Crystal; Symmetry; Theory; Result; expt.
Ta2O3I4; I4132; PBEsol, harmonic; "lowest zone-centre optic phonon wavenumber calculated with PBEsol (negative when imaginary) -23 cm^-1; ω_max(Γ) (PBEsol, no NAC) 890 cm^-1; lowest phonon frequency at cell-doubling q-points (PBEsol, negative if imaginary) -24 cm^-1; PBEsol frequency of the most unstable phonon mode (negative, or 0 if no mode is unstable) -24 cm^-1; highest phonon frequency calculated with PBEsol 935 cm^-1"; -
CaBiO2I; Cmmm; r2SCAN+rVV10; total magnetic moment per atom 0.00 μB per atom; -
K2RuO4; P-3m1; r2SCAN; average volume per atom 18.4 Å3/atom; -
Hf2CuAl3; P63/mmc; r2SCAN; "max. atomic moment 0.35 μ_B; net magnetization 0.14 T; magnitude of the spin polarization at the Fermi level 12 %; magnetic energy difference ΔE = E_other − EFM (lowest-energy other order) 11 meV per magnetic atom"; -
ilmenite-type LiAsO3; -; r2SCAN; "mass per unit volume 4.54 g/cm3; decomposition energy ΔEd (compound minus competing phases) -39 meV per atom; E_coh per atom 4.31 eV atom⁻¹"; LiAsO3 (C2/c): density 3.66 g/cm³ (single crystal, pycnometry)
FrRbHfF6; F-43m; r2SCAN; formation energy per atom -3.64 eV atom⁻¹; -
LiCrGeO4; Cmcm; r2SCAN+U; formation energy per atom -2.17 eV atom⁻¹; -
Sr2MnP2; P4/nmm; r2SCAN; formation energy per atom -1.05 eV atom⁻¹; -
Rb3VSe4; I-43m; PBE; average volume per atom 36.4 Å3/atom; -
beta-Ca3N2; -; r2SCAN, at 300 K with vibrations; V(300 K) from r2SCAN with phonon contributions 18.32 Å3/atom; -
CH4SCl4; P-1; r2SCAN+D4; calculated band-gap energy 3.06 eV; -
LiBaGaN2; P21/c; a learned potential, on a structure that the potential relaxed and DFT didn't; "volume of the MLFF-optimized structure without DFT optimization 14.55 Å3/atom; MLIP formation energy (MLIP-relaxed structure, no DFT relaxation) -0.640 eV atom⁻¹; energy relative to competing phases from a machine-learning potential, on a geometry optimized with the potential but not with DFT 43 meV per atom"; -